DFT results

At the PBEsol on rescaled r2SCAN geometries level, cleavage through a sheet of Zr on Al sites in the (111) plane of cubic Al [Fm3̄m] (3.63 Zr atoms/nm² (1 per 4 primitive surface cells), charge-neutral supercell, cleaved between atomic layers 2.30 Å apart) (remark: the same calculation in r2SCAN missed its lab check) shows a segregation energy per Zr atom from the bulk to the relaxed fracture surface (negative for an embrittler) of 0.34 eV and a relative change in relaxed work of separation with respect to the pure crystal of 10.1 %.